Simulation summary

Calculations on galena (PbS) (Fm-3m) with DFT-PBE yield a lattice constant a of 6.012 Å, a density of 7.312 g/cm³, a mean distance to the nearest neighbour of 3.006 Å and a mean distance from S to its 6 nearest neighbours of 3.006 Å. When it is measured, a = 5.936 Å (galena) and the density is 7.5 g/cm³ (cubic).

With DFT-PBE, we obtain for chalcopyrite LiGaTe₂(110) (4.5 Å thick film) a theoretical smallest direct gap of 2.141 eV. When bulk LiGaTe2 (chalcopyrite, I-42d) is measured, the band gap is 2.41 eV (single crystal, 298 K).

With DFT (LDA), we obtain for V_Mg⁰ (site 2 of 4) in Mg₄SSe₃ (R3m) (calculated in a cell of 32 atoms) a net spin moment of the cell of 1.998 μB and a largest spin moment on one atom of 0.335 μB.

Calculations on W₂MoSi₆ (tungsten molybdenum silicide) (C222) with MACE-MPA-0 (machine-learned potential) yield a shear modulus (Hill average) of 187.4 GPa, a Young's modulus (Hill average) of 466.1 GPa, a Poisson's ratio (Hill average) of 0.244, a longitudinal speed of sound in a polycrystal of 7.973 km/s, a transverse speed of sound in a polycrystal of 4.642 km/s and an elastic Debye temperature of 645.3 K.

With DFT (LDA), we obtain for Pt₂GeSi (Pmma) (remark: doubtful: it includes the strain energy of another functional's geometry) a formation energy of -0.5 eV/atom.

Calculations on In₄Al₂B₂Sb₇As (Amm2) with DFT (LDA) yield a volume of 27 Å³/atom.

Calculations on intermetallic LaNiZn(10-10) (P-62m) (12.6 Å thick film) with DFT (LDA) yield a density of states within about 0.2 eV of the Fermi level of 0.797 states/eV per atom.

Calculations on a two-dimensional crystal of Bi₂Se₃ (bismuth selenide) (in-plane strain ε_xx = ε_yy = +1%) with SCAN yield an electron affinity of 5.3 eV.

Calculations on W_Hf in cubic Laves phase HfZn₂ (1/8 substitution) with r²SCAN+SOC yield a density of states within about 0.4 eV of the Fermi level of 0.797 states/eV per atom.

With DFT (LDA), we obtain for orthorhombic PbCl₂(010) (6.7 Å thick film) an electron affinity of 4.9 eV.

With DFT-PBE, we obtain for Se_Ge⁰ (site 2 of 4) in Ge₄SSe₂Te (R3m) (relative to the pure elements, supercell of 32 atoms) a formation energy of 1.3 eV.

With BLYP, we obtain for Y_Al⁰ in cubic Laves phase YAl₂ (calculated in a cell of 24 atoms) a density of states within about 0.4 eV of the Fermi level of 0.571 states/eV per atom.

Calculations on delafossite AgInO₂(11-20) (8.2 Å thick film) with LAK yield an ionization energy of 5.2 eV.

Calculations on Ca₂Pb₃Sb₃ (calcium lead antimonide) (P-4m2) with PET-OMat-S (machine-learned potential) yield a shear modulus (Hill average) of 6.25 GPa, a Young's modulus (Hill average) of 17.82 GPa, an elastic constant C11 of 48.88 GPa, an elastic constant C12 of 44.41 GPa, an elastic constant C13 of 31.46 GPa and an elastic constant C33 of 46.89 GPa.

Calculations on V_Br⁰ (site 3 of 3) in a sheet of Bi₂In₂As₃Br₃ (calculated in a cell of 20 atoms) with rVV10 (remark: doubtful) yield a work function of 4.8 eV.

With DFT-r2SCAN, we obtain for TiGeO₄(010) (Cmmm) (16.3 Å thick film) (remark: doubtful: it includes the strain energy of another functional's geometry) a surface energy of 1.2 J/m2.